Simulation summary

TaSiICl<sub>7</sub> (Pm, #6) by HSE06 => theoretical E<sub>g</sub> (direct) 2.30 eV
Cs2Cu3Si3P6 (R32) by r2SCAN => theoretical band gap E<sub>g</sub> 0.00 eV
GaNi<sub>3</sub>Li<sub>4</sub>Ge<sub>2</sub> (R3m, #160) by r2SCAN => theoretical density 5.78 g/cm^3, cohesive energy E<sub>c</sub> 3.42 eV per atom, density of states at the Fermi level 0.401 per eV per atom
AlNi<sub>4</sub>O<sub>8</sub> (P-1, #2) by r²SCAN+U => theoretical density 5.01 g/cm^3
SnRu<sub>4</sub>MnV<sub>4</sub> (R-3m, #166) by r2SCAN => compression modulus 168 GPa
Ir<sub>4</sub>RhOs<sub>4</sub> (I4/mmm, #139) by PBE => compression modulus 339 GPa
SnBaN<sub>2</sub> (R-3m, #166) by r2SCAN => atomic volume 15.9 Å³/atom
TlMgLu (P-62m, #189), (20-21) surface by r2SCAN => E<sub>surf</sub> 1.11 J/m^2